According to CCSD(T)//ωB97X-D3(BJ), the gas-phase dissociative electron attachment e⁻ + GeMe2(vinyl) → GeMe2⁻ + C2H3 (remark: not checked against measurements) has a thermodynamic energy threshold E_thr at 0 K of 1.94 eV.